DFT results

When the (10-11) surface of Al2S3 in R-3c, No. 167 (5.0 Å slab) is calculated with PBE, the electron affinity (EA) is 4.25 eV.